crystal  space group  functional  result  expt.
C12H10Cu2N4O8  P2_1/c, no. 14  r2SCAN+rVV10  mean Bader charge (Cu) 1.22 e; mean Bader charge (C) 0.97 e; mean Bader charge (O) -1.24 e; mean Bader charge (N) -1.31 e; mean Bader charge (H) 0.11 e  -
C5H11NNiO7S  P2_1, no. 4  r2SCAN+rVV10 shifted to the HSE06 gap  refractive index at 589 nm (at 31° from a) 1.63; refractive index at 589 nm (at 45° from c) 1.68; refractive index at 589 nm (along b) 1.70  -
ordered Cs0.75K0.25Te  Immm, no. 71  HSE  calculated band gap 1.18 eV  -
KLiIn2O4  Cmcm  r2SCAN shifted to the HSE06 gap  refractive index at long wavelengths 1.94; electronic permittivity 3.77; refractive index at 589 nm 2.01; birefringence at long wavelengths 0.016; birefringence at 589 nm 0.012; onset of direct absorption at 1 per μm 2.91 eV  -
CuPt-ordered InAs0.5P0.5  R3m, no. 160  r2SCAN+rVV10  mean electron mass 0.05 electron masses  -
ruthenium diselenide  Pnnm, no. 58  r²SCAN  energy of formation -0.51 eV per atom  RuSe2 (Pa-3): formation enthalpy -38.6 kcal/mol (298 K)
Nb3Sb2S6  P6_3/mcm, no. 193  r²SCAN  wavelength (dip in reflectance) 520 nm; reflectance (dip in reflectance) 36 %  -
Hf2MnB2  P4/mbm  r²SCAN  interband ε2 (3 eV) 16; interband ε2 (5 eV) 9.2  -
Ba3Sn2  P43212  r²SCAN  elastic constant (C11) 48.5 GPa; elastic constant (C12) 14.5 GPa; elastic constant (C13) 17.5 GPa; elastic constant (C33) 55.2 GPa; elastic constant (C44) 19.9 GPa; elastic constant (C66) 9.6 GPa  -
Ce6CO5  C2/m, no. 12  r²SCAN  nearest neighbours (Ce–O) 2.49 Å; nearest neighbours (Ce–C) 2.53 Å  -
Sc2Ni3Rh3  Pmmm, no. 47  r²SCAN  interband ε2 (3 eV) 18; interband ε2 (5 eV) 8.3  -
MgTa2Co3Sb3  Cc, no. 9  r2SCAN shifted to the HSE06 gap  refractive index at long wavelengths 4.04; electronic permittivity 16.3; refractive index at 589 nm 5.46; birefringence at long wavelengths 0.018; birefringence at 589 nm 0.138; onset of direct absorption at 1 per μm 1.78 eV  -
RbYbI3  Pnma  r2SCAN+rVV10  nearest neighbours (Yb–I) 3.03 Å; nearest neighbours (Rb–I) 3.73 Å  -
YNi2Ge  R-3m, no. 166  r²SCAN  mean Bader charge (Y) 1.71 e; mean Bader charge (Ni) -0.65 e; mean Bader charge (Ge) -0.41 e  -
Eu2(CN2)Br2  C2/m, no. 12  r²SCAN  energy of formation -1.57 eV per atom  -
cubic nickel iodine boracite (Ni3B7O13I)  -  r2SCAN+U  nearest neighbours (B–O) 1.43 Å; nearest neighbours (Ni–O) 2.03 Å; nearest neighbours (Ni–I) 3.01 Å  -